First-principles data

HSE12s+SOC run on In₇Te [Fm3̄m, #225], -1.6% uniaxial strain along [111] finished: calculated band gap = 0.00 eV
GGA-PBEsol run on MgRuAgIn [P4̄2m, #111] finished: volume = 16.6 Å³ per atom
r²SCAN run on CuIn₂Bi [R3m, #160], at 1.5 GPa finished: density of states within about 0.2 eV of the Fermi level = 0.411 states/eV per atom, mean Fermi velocity = 9.504 10⁵ m/s
GW (G0W0 from r²SCAN) run on ordered CdS₀.₂₅Se₀.₅Te₀.₂₅ [Amm2, #38], at 8 GPa finished: calculated band gap = 1.31 eV
PBE0 run on MoPt2Se5Te [Cm] finished: calculated band gap = 1.02 eV
r²SCAN run on LiLa₂FeO₆ [R3̄, #148], +0.75% uniaxial strain along [0001] (remark: not the ground state) finished: net moment = 0.30 μB per atom
GGA-PBEsol run on Zr₂Mo₂CrC₅ [R3m, #160] finished: net moment = 0.17 μB per atom
r²SCAN+rVV10 run on Pb2TeSe [P4/mmm], on the lattice of Ba2TeSe finished: density of states within about 0.2 eV of the Fermi level = 0.441 states/eV per atom, mean Fermi velocity = 3.197 10⁵ m/s